Simulation summary

With r²SCAN+U, we obtain for CsLuNiO3 (Cmcm) an average Cs Bader charge of 0.84 e, an average Lu Bader charge of 2.16 e, an average Ni Bader charge of 1.12 e and an average O Bader charge of -1.37 e.
Calculations on Y₄SbAs₂Se (P2/m, monoclinic) with r²SCAN+rVV10 yield an average Y Bader charge of 1.78 e, an average Sb Bader charge of -1.77 e, an average As Bader charge of -1.92 e and an average Se Bader charge of -1.51 e.
With r²SCAN, we obtain for the thallium gallium molybdenum oxide TlGaMo₂O₈ (P-3m1, trigonal) an average Tl Bader charge of 0.88 e, an average Ga Bader charge of 2.13 e, an average Mo Bader charge of 2.74 e and an average O Bader charge of -1.06 e.
With r²SCAN+rVV10, we obtain for copper strontium tin selenide (SrCu₂SnSe₄) (I222, orthorhombic) an average Sr Bader charge of 1.56 e, an average Cu Bader charge of 0.33 e, an average Sn Bader charge of 1.26 e and an average Se Bader charge of -0.87 e.
With r²SCAN+rVV10, we obtain for Bi4Te5Se (C2/m) an average Bi Bader charge of 0.82 e, an average Te Bader charge of -0.49 e and an average Se Bader charge of -0.81 e.
With r²SCAN, we obtain for intermetallic Mg₃ZrCo₈ (P3m1, trigonal) an average Mg Bader charge of 1.57 e, an average Zr Bader charge of 1.41 e and an average Co Bader charge of -0.77 e.
With r²SCAN, we obtain for intermetallic Ti₆MnFe₅ (Cmmm, orthorhombic) an average Ti Bader charge of 1.28 e, an average Mn Bader charge of -1.06 e and an average Fe Bader charge of -1.32 e.
Calculations on KVOF3 (Pnma) with r²SCAN+U yield an average K Bader charge of 0.91 e, an average V Bader charge of 2.23 e, an average O Bader charge of -0.87 e and an average F Bader charge of -0.76 e.
With r²SCAN, we obtain for PbGe4Se5 (C2/m) an average Pb Bader charge of 0.92 e, an average Ge Bader charge of 0.73 e and an average Se Bader charge of -0.77 e.
With r²SCAN+U, we obtain for CeB₄O₈H₂Cl (Cc, monoclinic) an average Ce Bader charge of 2.30 e, an average H Bader charge of 0.60 e, an average B Bader charge of 2.44 e, an average O Bader charge of -1.56 e and an average Cl Bader charge of -0.73 e.
Calculations on intermetallic Zr₂MnAu (P4/mmm, tetragonal) with r²SCAN yield an average Zr Bader charge of 1.10 e, an average Mn Bader charge of -0.78 e and an average Au Bader charge of -1.42 e.
With r²SCAN, we obtain for the strontium palladium arsenide SrPd₆As₄ (P-6m2, hexagonal) an average Sr Bader charge of 1.39 e, an average Pd Bader charge of -0.14 e and an average As Bader charge of -0.14 e.
Calculations on VCrIr2 (P4/mmm) with r²SCAN yield an average V Bader charge of 1.26 e, an average Cr Bader charge of 0.92 e and an average Ir Bader charge of -1.09 e.
With r²SCAN, we obtain for intermetallic LaIr₃Al₂ (P6/mmm, hexagonal) an average La Bader charge of 1.64 e, an average Ir Bader charge of -1.91 e and an average Al Bader charge of 2.05 e.
Calculations on the samarium ruthenium silicide SmRuSi (P4/nmm, tetragonal) with r²SCAN yield an average Sm Bader charge of 1.39 e, an average Ru Bader charge of -1.03 e and an average Si Bader charge of -0.36 e.
With r²SCAN, we obtain for Fe3Al2Si (P63/mmc) an average Fe Bader charge of -0.71 e, an average Al Bader charge of 1.43 e and an average Si Bader charge of -0.71 e.
With r²SCAN, we obtain for the manganese iron nitride MnFeN₂ (I-42d, tetragonal) an average Mn Bader charge of 1.48 e, an average Fe Bader charge of 1.36 e and an average N Bader charge of -1.42 e.
Calculations on the thallium actinium neptunium selenide Tl₂AcNpSe₄ (P2/m, monoclinic) with r²SCAN+rVV10 yield an average Tl Bader charge of 0.55 e, an average Ac Bader charge of 1.97 e, an average Np Bader charge of 1.79 e and an average Se Bader charge of -1.22 e.
Calculations on the sodium lead scandium oxide NaPb₂ScO₆ (R3, rhombohedral) with r²SCAN yield an average Na Bader charge of 0.88 e, an average Pb Bader charge of 2.11 e, an average Sc Bader charge of 2.11 e and an average O Bader charge of -1.20 e.
With r²SCAN, we obtain for intermetallic La₈Co₃ (R-3, rhombohedral) an average La Bader charge of 0.66 e and an average Co Bader charge of -1.75 e.
Calculations on intermetallic HfFeZn₂ (Cmcm, orthorhombic) with r²SCAN yield an average Hf Bader charge of 1.48 e, an average Fe Bader charge of -0.50 e and an average Zn Bader charge of -0.49 e.
With r²SCAN, we obtain for intermetallic V₅MoCr₄ (P4/mmm, tetragonal) an average V Bader charge of 0.48 e, an average Mo Bader charge of -0.72 e and an average Cr Bader charge of -0.43 e.
Calculations on Sc₈AsSe₃S₄ (R-3m, rhombohedral) with r²SCAN yield an average Sc Bader charge of 1.62 e, an average As Bader charge of -1.81 e, an average Se Bader charge of -1.45 e and an average S Bader charge of -1.69 e.
Calculations on the zinc manganese indium selenide ZnMnIn₄Se₈ (P-4, tetragonal) with r²SCAN+rVV10 yield an average Zn Bader charge of 0.81 e, an average Mn Bader charge of 1.11 e, an average In Bader charge of 1.12 e and an average Se Bader charge of -0.80 e.
Calculations on intermetallic VFePt₃ (C2/c, monoclinic) with r²SCAN yield an average V Bader charge of 1.32 e, an average Fe Bader charge of 0.74 e and an average Pt Bader charge of -0.69 e.
With r²SCAN+rVV10, we obtain for Ruddlesden-Popper Zr₂Ba₃S₇ (I4/mmm, tetragonal) an average Ba Bader charge of 1.54 e, an average Zr Bader charge of 2.20 e and an average S Bader charge of -1.29 e.
Calculations on the yttrium rhenium oxide Y₅Re₂O₁₂ (C2/m, monoclinic) with r²SCAN yield an average Y Bader charge of 2.25 e, an average Re Bader charge of 2.29 e and an average O Bader charge of -1.32 e.
With r²SCAN+rVV10, we obtain for Cs2KPb2Cl7 (I4/mmm) an average Cs Bader charge of 0.89 e, an average K Bader charge of 0.93 e, an average Pb Bader charge of 1.30 e and an average Cl Bader charge of -0.76 e.
Calculations on Sr2ZnIn8 (P4/mmm) with r²SCAN yield an average Sr Bader charge of 1.25 e, an average Zn Bader charge of -0.20 e and an average In Bader charge of -0.29 e.
Calculations on ZnIn2TeS3 (P2/m) with r²SCAN+rVV10 yield an average Zn Bader charge of 0.87 e, an average In Bader charge of 1.25 e, an average Te Bader charge of -0.49 e and an average S Bader charge of -0.96 e.
Calculations on AlGaPt₂Zr₂Li₂ (P-4m2, tetragonal) with r²SCAN yield an average Li Bader charge of 0.83 e, an average Zr Bader charge of 1.56 e, an average Pt Bader charge of -2.91 e, an average Ga Bader charge of -0.22 e and an average Al Bader charge of 1.26 e.
Calculations on the potassium uranium bromide KUBr₅ (C2/c, monoclinic) with r²SCAN+U yield an average K Bader charge of 0.88 e, an average U Bader charge of 2.26 e and an average Br Bader charge of -0.63 e.